r2SCAN+rVV10 gives KSn2I5 [I4/mcm] (remark: or more) a maximum directional electron effective mass of 50 mₑ.
r2SCAN predicts that trigonal MoMgTe2Br2 [P3m1] (remark: or more) has a maximum directional electron effective mass of 50 mₑ.
r2SCAN+rVV10 gives monoclinic Sc2MgTe2Br4 [C2/m] (remark: or more) a maximum directional electron effective mass of 50 mₑ.
r2SCAN gives tetragonal ZnCa2N2 [I4/mmm] (remark: or more) a maximum directional electron effective mass of 50 mₑ.
r2SCAN+D4 predicts that WMo2Se2S4 [P3m1] (remark: or more) has a maximum directional electron effective mass of 50 mₑ.
r2SCAN gives α-TiNBr [Pmmn] (remark: or more) a maximum directional electron effective mass of 50 mₑ and a hole effective mass in the heaviest direction of 50 mₑ.
r2SCAN+U gives rhombohedral MnLiBr3 [R-3] (remark: or more) a maximum directional electron effective mass of 50 mₑ and a hole effective mass in the heaviest direction of 50 mₑ.
a calculation of effective masses (r2SCAN on HSE06's structure, without spin-orbit coupling) gives Li2CaTa2O7 [I4/mmm] (remark: or more) a maximum directional electron effective mass of 50 mₑ.
r2SCAN predicts that monoclinic ZrBrCl4 [C2] (remark: or more) has a maximum directional electron effective mass of 50 mₑ.
r2SCAN gives Aurivillius-phase SrBi2Ta2O9 [Cmc21] (remark: or more) a maximum directional electron effective mass of 50 mₑ.
r2SCAN+U gives Li2MnBr4 [Cmmm] (remark: or more) a maximum directional electron effective mass of 50 mₑ and a hole effective mass in the heaviest direction of 50 mₑ.
r2SCAN+rVV10 predicts that monoclinic NbPbNBr4 [C2] (remark: or more) has a maximum directional electron effective mass of 50 mₑ.
r2SCAN predicts that CaPbI4 [Pmma] (remark: or more) has a maximum directional electron effective mass of 50 mₑ.
r2SCAN predicts that orthorhombic Ta3Pb2TlO10 [Cmcm] (remark: or more) has a maximum directional electron effective mass of 50 mₑ and a hole effective mass in the heaviest direction of 50 mₑ.
a calculation of effective masses (r2SCAN on HSE06's structure, without spin-orbit coupling) predicts that monoclinic ScMg4PS4 [Cm] (remark: or more) has a maximum directional electron effective mass of 50 mₑ.
a calculation of effective masses (r2SCAN on HSE06+D3's structure, without spin-orbit coupling) gives trigonal Si4CH3Cl [P3] (remark: or more) a maximum directional electron effective mass of 50 mₑ.